Computed values

Formula, Space group, Functional, Bulk modulus [GPa]
HfZr₂TiNbN₅, Imm2, MACE-MPA-0 (machine-learned potential), 268
Ga₃Al₂As₄Sb, R3m, PBEsol, 65
Al₆As₃Sb₂P, Cm, PBE+D4, 68
Ta₂NbRu₃, P4/mmm, PET-OMat-S (machine-learned potential), 223